Simulation summary

r2SCAN+SOC run on LaPd₂Au₂Ag in Imm2, #44 finished: computed E_gap = 0.00 eV
DFT (PBEsol) run on MgTa2O6 in C2/m finished: Debye temperature Θ_D from the average sound velocity = 372.7 K